DFT results

According to GAM, AgAuNi2 in Fm-3m (constrained to the Ni2AuSn lattice) has a minimum optical phonon frequency ω_min at the Γ point (imaginary modes negative) of 129.8 cm^-1. According to DFT-r2SCAN, Ca2O8Ti3 in C2/m (P = 15 GPa) has a minimum optical phonon frequency ω_min at the Γ point (imaginary modes negative) of 121.1 cm^-1, an average high-frequency dielectric constant of 4.540 and a static refractive index n(0) averaged over directions of 2.131.